Calculated properties

r2SCAN gives MgTi2Pt4Zn (R-3m, no. 166) a reflectivity at 450 nm of 40 %, a reflectivity at 550 nm of 44 %, a reflectivity at 633 nm of 50 % and a reflectivity at 650 nm of 49 %.

r2SCAN predicts that LaMn6Ge6 (Amm2) has a germanium 4s occupation number per atom of 1.5, a barycentre of the filled part of the Ge 4s band referenced to the Fermi energy of -8.92 eV, a germanium 4p occupation number per atom of 3.0 and a barycentre of the filled part of the Ge 4p band referenced to the Fermi energy of -3.39 eV.

r2SCAN predicts that CaPt5As2 (Immm) has an average net Bader charge per Ca atom of 1.49 e, an average net Bader charge per Pt atom of -0.39 e and an average net Bader charge per As atom of 0.24 e.

r2SCAN gives BaMgRhIn3 (Pmma, no. 51) a resistivity × MFP, worst axis of 22.8 ×10⁻¹⁶ Ω m².

HSE06 predicts that C10H13Cl2N3O4 (P-1, no. 2) has a theoretical direct band gap of 4.37 eV and a theoretical fundamental gap including spin–orbit effects of 4.30 eV.

r2SCAN predicts that LaTeF (P-6m2, no. 187) has a m_h* (ab plane) of 0.85 m₀ and a hole effective mass along [001] of 1.1 m₀.

r2SCAN + SOC predicts that Ba4Sn3O10 (Cmce) has a valence-band spin splitting of 0.00 meV, a valence-band spin-splitting strength α_v of 0.00 eV Å, a SOC-induced conduction-band spin splitting of 0.00 meV and a conduction-band spin-splitting coefficient α of 0.00 eV Å.

r2SCAN predicts that A15 Ti3Au has an ε_2^inter(0.5 eV) of 65, an ε_2^inter(0.75 eV) of 55, an ε_2^inter(1 eV) of 49, an ε_2^inter(1.25 eV) of 52, an ε_2^inter(1.5 eV) of 50 and an ε_2^inter(2 eV) of 20.

r2SCAN+rVV10 gives K6OI2Cl2 (C2/m, no. 12) an average volume per atom of 36 Å³/atom.

HSE06 gives CeS3 (P21/m) a theoretical direct band gap of 1.76 eV and a theoretical fundamental gap including spin–orbit effects of 1.61 eV.

r2SCAN predicts that AcRhSiN (P4/nmm, no. 129) has an average net Bader charge per Ac atom of 1.92 e, an average net Bader charge per Rh atom of -1.08 e, an average net Bader charge per Si atom of 1.29 e and an average net Bader charge per N atom of -2.13 e.

r2SCAN predicts that Hf2FeAu (P4/mmm) has a 5d-projected local density of states at the Fermi level per eV per hafnium atom of 0.65, a 3d-projected local density of states at the Fermi level per eV per iron atom of 0.44 and a 5d-projected local density of states at the Fermi level per eV per gold atom of 0.13.

r2SCAN predicts that Pt3Sn2Sb (Cmcm) has a reflectivity at 450 nm of 59 %, a reflectivity at 550 nm of 59 %, a reflectivity at 633 nm of 58 % and a reflectivity at 650 nm of 59 %.

r2SCAN+rVV10 predicts that PrSmBr5 (P21/m, no. 11) (remark: 4f levels left out) has a hull distance of 0.0 meV atom⁻¹, a D_calc of 5.40 g/cm^3 and a μ_net without 4f moments of 0.00 μB per formula unit.

r2SCAN+rVV10 predicts that Rb2BiHBr6 (Cm, no. 8) has an average volume per atom of 33 Å³/atom.

r2SCAN predicts that CoIr3 (P63/mmc) has an ε_2^inter(3 eV) of 22 and an ε_2^inter(5 eV) of 8.0.

r2SCAN predicts that MnFe4Ru (F-43m, no. 216) has a CIE L* of 80, a CIE 1976 a* coordinate of 0.00, a colour coordinate b* of -1 and a C*_ab of 1.

r2SCAN+rVV10 gives Cr4TiTe8 (P-3m1, no. 164) a net magnetization of 0.9 μB per atom.

r2SCAN gives CaYPd2 (P4/mmm, no. 123) an unscreened Drude plasma energy of 5.67 eV, a smallest principal value of unscreened ħω_p of 5.35 eV, a first (lowest) plasmon energy of 10.18 eV, a −ε_1/ε_2 at 633 nm of 1.2, an absorptance averaged over the solar spectrum in the opaque limit of 36 % and a fraction of daylight transmitted by a 10-nm-thick film of 49 %.

r2SCAN predicts that YZr2Fe9 (R-3m, no. 166) has a shear modulus of 78.3 GPa, a Young's modulus E of 198 GPa, a Poisson coefficient of 0.26, a D_calc of 7.28 g/cm^3, an incompressibility K of 139 GPa and a universal elastic anisotropy index of 0.08.

r2SCAN gives Ca3MoN3 (Cmcm, no. 63) a mean atoms-in-molecules (AIM) basin volume for Ca of 13.0 Å³, a mean atoms-in-molecules (AIM) basin volume for Mo of 22.4 Å³ and a mean atoms-in-molecules (AIM) basin volume for N of 17.6 Å³.

r2SCAN+U+rVV10 gives MnTiCl6 (P-31m) a hull distance of 62 meV atom⁻¹ and a D_calc of 2.61 g/cm^3.

r2SCAN + SOC gives RbTeSe (C2, no. 5) a valence-band spin splitting of 43 meV, a valence-band spin-splitting strength α_v of 0.22 eV Å, a SOC-induced conduction-band spin splitting of 85 meV and a conduction-band spin-splitting coefficient α of 0.78 eV Å.

r2SCAN gives Cu3ZnCr8Se16 (R3m, no. 160) a shear modulus of 30.1 GPa, a Young's modulus E of 80.2 GPa, a Poisson coefficient of 0.33, a D_calc of 5.69 g/cm^3, an incompressibility K of 79.5 GPa and a universal elastic anisotropy index of 0.02.